First-principles data

Within PBEsol+D3(BJ), ordered Ge0.5Si0.5S2 (space group I-4) (remark: doubtful: it relaxed to a cell whose proportions differ from the given one's by over 8%) is found to have an E_form of -0.65 eV/atom. Within GAM, KLiGa2S4 (space group I-4) is found to have an E_form of -0.88 eV/atom. Within DFT (PBEsol), ordered Mg0.5Cd0.5Cu (space group Fm-3m) is found to have an E_form of -0.04 eV/atom. InAl6P7 (space group Imm2) was studied in DFT-LDA, where its E_form equals -0.57 eV/atom. Cu5SnSi (space group P4/mmm) was studied in DFT (PBEsol), where its E_form equals -0.01 eV/atom. Within DFT (PBEsol), Sc3InO6 (space group P-3m1) is found to have an E_form of -3.04 eV/atom. C3IN (space group P2_1/m) was studied in DFT-LDA (remark: doubtful: it includes the strain energy of another functional's geometry), where its E_form equals 0.82 eV/atom. Within DFT (PBEsol), K2Ca2IBr5 (space group P1) is found to have an E_form of -2.01 eV/atom.